formula & space group & case & functional & volume [Å^3/atom] \\
\hline
BiAlO$_3$ & #155 & - & DFT-PBE & 12.5 \\
ScInO3 & P63/mmc & - & DFT-r2SCAN & 12.9 \\
GeSi$_5$ & #44 & +1% uniaxial strain along [001] & Tersoff (force field) & 20.5 \\
Ca3SnI8 & P3m1 & - & rev-vdW-DF2 & 40.3 \\